First-principles data

formula, symmetry, functional, remark, result
AgCaAlTe3, P1, r2SCAN, doubtful, effective mass of electrons 0.23 mₑ
Ca₆Se₃Te₂S, "C2/m, monoclinic", MS1, -, V/N 28.4 Å^3/atom